Simulation summary

Formula	Space group	System	Method	Remark	Result
monoclinic HfZr4V2N7	Cm	+2% biaxial strain parallel to (001)	PBE	-	density of states within about 0.4 eV of the Fermi energy 0.445 states/eV per atom
Ru2TiAl3	Pmmm	on the lattice of Ru2CoAl3	r2SCAN	-	density of states within about 0.4 eV of the Fermi energy 0.506 states/eV per atom
cubic AgSe	Fm-3m	-	RPBE	doubtful	density of states within about 0.4 eV of the Fermi energy 0.476 states/eV per atom
orthorhombic CoNiGeSi	Pmm2	uniaxially strained by -0.75% along [100]	PBEsol	-	density of states within about 0.4 eV of the Fermi energy 0.437 states/eV per atom; spin polarization P close to the Fermi level -24.22 %; maximum spin magnetic moment on a single atom 0.496 μ_B; elastic strain energy 0.183 meV/atom; tension-positive uniaxial stress -0.583 GPa
trigonal NbSi5C6	P3m1	-	PBEsol	-	density of states within about 0.4 eV of the Fermi energy 0.198 states/eV per atom
monoclinic In	C2/m	-	r2SCAN	-	density of states within about 0.4 eV of the Fermi energy 0.451 states/eV per atom
orthorhombic NbMoV2O8	Pmmm	-	PBEsol	-	density of states within about 0.4 eV of the Fermi energy 0.543 states/eV per atom; spin polarization P close to the Fermi level 54.45 %; maximum spin magnetic moment on a single atom 1.525 μ_B
HfV3O8	P2/m	-	PBEsol	-	density of states within about 0.4 eV of the Fermi energy 0.522 states/eV per atom; spin polarization P close to the Fermi level 96.24 %; maximum spin magnetic moment on a single atom 1.073 μ_B
orthorhombic Pt10GaAlP2	Pmmm	uniaxially strained by -1.5% along [100]	WC	-	density of states within about 0.4 eV of the Fermi energy 0.204 states/eV per atom
monoclinic Pt3Pd5Si8	Pm	under +3.6% shear between [001] and [010]	r2SCAN	-	density of states within about 0.4 eV of the Fermi energy 0.247 states/eV per atom; elastic strain energy 5.243 meV/atom; shear stress 3.137 GPa
trigonal TaNb3Si2C6	P3m1	-	PBE	-	density of states within about 0.4 eV of the Fermi energy 0.382 states/eV per atom
tetragonal Co2PtPd	P4mm	-3.6% biaxial strain parallel to (110)	PBE	-	density of states within about 0.4 eV of the Fermi energy 1.236 states/eV per atom; spin polarization P close to the Fermi level -65.91 %; maximum spin magnetic moment on a single atom 1.932 μ_B; average in-plane stress (tensile positive) -11.69 GPa